Simulation summary

| crystal | case | method | minimum non-bonding separation of adsorbate C from surface Si [Å] | largest change in C-O bond length on adsorption [Å] |
|---|---|---|---|---|
| CO/α-quartz SiO2(0001) (9.7 F nm⁻²) | undissociated, 0.70 molecules/nm² | r2SCAN+rVV10 | 3.48 | -0.001 |